First-principles data

With MACE-MPA-0 (machine-learned potential), we obtain for Al1 Ga1 In2 O6 [R3] a G_VRH of 79.49 GPa, a modulus of elasticity (Hill average) of 207.9 GPa, a highest zone-center phonon frequency of the computed cell of 628.9 1/cm, an excess enthalpy over a mechanical mixture of R32 InGaO3 and R32 InAlO3 of -1.653 meV atom⁻¹, an isotropic Poisson ratio (VRH) of 0.307 and a polycrystalline longitudinal elastic wave velocity vl of 6.752 km/s.
Calculations on Br1 Cl1 Tl2 [P4/mmm] with PW91 yield a mean atomic volume of 35.6 Å^3/atom.
Calculations on a (11-20)-oriented surface of WC-type molybdenum mononitride (5.7-Å-thick slab) with DFT-PBE yield a workfunction of 4.32 eV. Experimentally, MoN (phase not stated) has a work function of 5.33 eV (capacitor top electrode material).
With DFT-PBE, we obtain for Al1 Cu6 Sn1 [Pmm2] a K0 of 120 GPa.
Calculations on a sheet of Sn4S5Se3 [Pm] (1 layer) with DFT-HSE06 (remark: doubtful) yield an EA of 4.97 eV.
With PW91, we obtain for a (0001)-oriented surface of dhcp copper (6.2-Å-thick slab) (remark: doubtful) a N(E) within ~0.2 eV of EF of 0.346 states/eV per atom.
With DFT (LDA), we obtain for Al4 Mg1 O8 Zn1 [F-43m] a calculated band gap of 4.29 eV.
Calculations on Bi4 Sb2 Te9 [P-1] with r2SCAN+rVV10 yield a unit cell dimension a of 4.352 Å, a b-axis length of 10.77 Å and a lattice parameter c of 11.54 Å.
With revPBE, we obtain for a film, in (100) orientation, of Ge2 Si4 W3 (~12 Å thick ({112} of the parent tetragonal lattice)) a N(E) within ~0.2 eV of EF of 0.413 states/eV per atom.
With PBEsol+D3(BJ), we obtain for a 2D sheet of As1 Ge1 Se1 [Pnna] (2 monolayers) an ionisation energy of 5.36 eV.
With SevenNet-l3i5 (machine-learned potential), we obtain for a (001)-oriented surface of A-type lanthanum(III) oxide (6.0-Å-thick slab) a surface energy σ of 0.63 J/m2.
With DFT-PBEsol, we obtain for the (11-20) surface of K2ClBr [R-3m] (4.5 Å film) an EA of 1.54 eV.
With DFT-PBE, we obtain for a (010)-oriented surface of B27 titanium monosilicide (7.3-Å-thick slab) a workfunction of 3.94 eV.
With r2SCAN+rVV10, we obtain for a 2D sheet of GST-124 (GeSb2Te4) [R3m] (2 monolayers) (remark: doubtful) an EA of 4.14 eV.
Calculations on a neutral tungsten antisite on the selenium site (W_Se) (site 2 of 6) in Mo3 Se6 Te2 W1 [P3m1] (36 atoms/cell) with rev-vdW-DF2 yield a mean outward relaxation of the nearest neighbours around the defect of -0.164 Å and a largest atomic shift in the host crystal of 0.177 Å.
Calculations on a (100)-oriented surface of Ge2 Ni1 Pt1 [Pmn2_1] (7.2-Å-thick slab) with r2SCAN+rVV10 (remark: doubtful: it includes the strain energy of another functional's geometry) yield a surface energy σ of 1.63 J/m2.
With PBE+D3(BJ), we obtain for a (110)-oriented surface of rock salt lithium chloride (20.0-Å-thick slab) (remark: doubtful: it includes the strain energy of another functional's geometry) a surface energy σ of 0.52 J/m2.
Calculations on a 2D sheet of indium(II) selenide (InSe) with PBE+D3(BJ) yield an ionisation energy of 5.97 eV.
With DFT-PBEsol, we obtain for Cu1 Ni2 Zn1 [Fm-3m] a Fermi velocity averaged over the Fermi surface of 5.423 10⁵ m/s.
With HSE06+D3(BJ), we obtain for a sheet of Al2SeS [R3m] (1 layer) an ionisation energy of 6.61 eV.
Calculations on Ag2TlInI4 [I422] with WC yield an electron effective mass of 0.38 m0.
With DFT-r2SCAN, we obtain for the (101) surface of RuNiSi4 [P4/mmm] (9.5 Å film) a surface energy σ of 1.30 J/m2.
With DFT-PBE, we obtain for the (11-20) surface of NiSi2 [P-3m1] (7.1 Å film) (remark: doubtful: it includes the strain energy of another functional's geometry) a surface energy σ of 1.19 J/m2.
Calculations on BaAl2B2O7 [R32] with DFT-PBE yield an E_form of -2.87 eV/atom.